Compound & Case & Functional & Remark & Ruthenium 3d5/2 core-electron binding energy shift (ΔCEBE) from Ru bonded to 4 O in gaseous RuO4, after addition of the work function of the surface without adsorbate [eV] \\
\hline
clean (110) surface of RuAl & Ru atom (bonded to 4 O, and to 2 Al and 2 Ru of the surface) of intact adsorbed RuO4, coverage = 1.00/nm2 & RPBE ΔSCF on r2SCAN+rVV10 geometries & not checked against measurements; partly dissociated, with a bond stretched by over 18%; at best metastable, as a reacted form is lower; less sure for a transition metal in a compound & -10.74 \\